Calculated properties

1. surface reaction AlHI₂_ads → AlI₂_ads + H_ads on single-crystal Mo(110): optB88-vdW//rev-vdW-DF2 (remark: the same calculation in rev-vdW-DF2 missed its lab check; no saddle, as the path falls straight to the products; a reactant or product has no intact minimum; further bonds break past the saddle) maximum energy along the proposed reaction path, relative to the gas-phase reactant -3.89 eV
2. reaction AlH3(N(CH3)3)* → AlH3* + N(CH3)3* on Al-terminated θ-CuAl2(001) precovered with 8.2 Cl per nm², slab area 1.46 × 10⁻¹⁴ cm² per cell: rev-vdW-DF2 (remark: this method missed its lab check on clean surfaces' barriers; the surface itself rearranges; any barrier to entering the layer is left out; no saddle, and the path may rise further) maximum energy along the proposed reaction path, relative to the gas-phase reactant -0.67 eV
3. dissociation of adsorbed HCl into adsorbed Cl and H on Ru(0001): RPBE//rev-vdW-DF2 (remark: no saddle was found on the path; the top lies below the separated reactants or products) maximum energy along the proposed reaction path, relative to the gas-phase reactant 0.04 eV
4. dissociation of adsorbed Rh(CH₂CHCH₂)₃ to adsorbed Rh(CH₂CHCH₂)₂ and CH₂CHCH₂ on the Rh(111) surface with NH preadsorbed at a coverage of 5.7 nm⁻², slab area 1.57 × 10⁻¹⁴ cm² per cell: r2SCAN+rVV10//rev-vdW-DF2 (remark: the same calculation in rev-vdW-DF2 missed its lab check on clean surfaces' barriers; any barrier to entering the layer is left out; no saddle, and the path may rise further; the slab's lower magnetic state isn't used) maximum energy along the proposed reaction path, relative to the gas-phase reactant -0.21 eV
5. the reaction Al(dmap)I2* → Al(dmap)I* + I* on Al/Ni-terminated NiAl(110), dmap: 1-dimethylamino-2-propoxide: RPBE//rev-vdW-DF2 (remark: the barrier may be far too high, as the path may not begin at the reactant's lowest pose; the path may not begin at the reactant's pose; no saddle was found on the path) maximum energy along the proposed reaction path, relative to the gas-phase reactant 0.34 eV
6. the reaction SiClI3* → SiClI2* + I* on Si/Ti-terminated C54-TiSi2(131) (axes a < b < c): rev-vdW-DF2 (remark: this method missed its lab check; it probably has a faster way to split; no saddle, as the path falls straight to the products; a reactant or product has no intact minimum) maximum energy along the proposed reaction path, relative to the gas-phase reactant -2.87 eV
7. surface reaction WOBr₄_ads → WOBr₃_ads + Br_ads on single-crystal W(110): rev-vdW-DF2 (remark: this method missed its lab check; no saddle, as the path falls straight to the products; a reactant or product has no intact minimum) maximum energy along the proposed reaction path, relative to the gas-phase reactant -5.42 eV
8. the reaction SiH2Cl2* → SiHCl2* + H* on Ni(111): optB88-vdW//rev-vdW-DF2 (remark: the same calculation in rev-vdW-DF2 missed its lab check; it probably has a faster way to split; no saddle, as the path falls straight to the products; a reactant or product has no intact minimum) maximum energy along the proposed reaction path, relative to the gas-phase reactant -1.53 eV